Simulation summary

r²SCAN predicts that anti-B-sesquioxide-type magnesium nitride (001) (10.6 Å film) has a work function of 3.58 eV.

r²SCAN gives Ba1 Ge2 Ru2 (100) (Fddd) (6.3 Å film) a work function of 3.71 eV.